Calculated properties

breakup of surface-bound CCHCHC(C)C into adsorbed CCHCHCC and a C adatom on the (211) face of iridium already carrying 3.7 oxygen atoms per square nanometer, slab cell with a surface area of 1.09 nm² / r²SCAN+rVV10//rev-vdW-DF2 (remark: the same calculation in rev-vdW-DF2 missed its lab check on clean surfaces' barriers; the layer rearranges into a higher form than its reference, and a lower one may exist) / E$_{a}$ from the adsorbed reactant 1.43 eV / reverse activation barrier from the separately adsorbed products 1.54 eV / change in transition-state energy from the clean surface, with both energies relative to the gas 1.52 eV